- InGaZnO₄ in the amorphous state, O atom (bonded to 3 In at 2.05 to 2.13 Å), quenched sample no. 6, free of defects: HSE06 on r2SCAN geometries (remark: such values missed their lab check; a learned potential made the glass) ¹⁷O quadrupole coupling constant (C_Q) 4.73 MHz